r2SCAN predicts that Sc2Hf2N3 (C2/m) has a width of the energy window where the principal components of Re ε differ in sign of 0.00 eV, a minimum principal-axis plasma energy ħω_p,min of 2.63 eV, an intermediate-to-maximum principal plasma frequency ratio of 0.94, a −ε_1/ε_2 at 633 nm of 0.00 and a ⟨ε_2^inter⟩ (λ = 800–2500 nm) of 27.8.
r2SCAN gives RuSn2 (I4/mcm) a width of the energy window where the principal components of Re ε differ in sign of 0.11 eV, a C* of 3, a lightness in CIE L*a*b* colour space of 69, an a* (CIE 1976 L*a*b*) of 2, a colour coordinate b* of -2 and a minimum principal-axis plasma energy ħω_p,min of 4.67 eV.
r2SCAN predicts that Th5Cu6 (Cmmm) has a width of the energy window where the principal components of Re ε differ in sign of 0.00 eV, a C* of 6, a lightness in CIE L*a*b* colour space of 87, an a* (CIE 1976 L*a*b*) of -2, a colour coordinate b* of 6 and a minimum principal-axis plasma energy ħω_p,min of 3.00 eV.
r2SCAN predicts that La2Te (I4/mmm) has a width of the energy window where the principal components of Re ε differ in sign of 0.00 eV, a C* of 19, a lightness in CIE L*a*b* colour space of 78, an a* (CIE 1976 L*a*b*) of -3, a colour coordinate b* of 19 and a minimum principal-axis plasma energy ħω_p,min of 2.10 eV.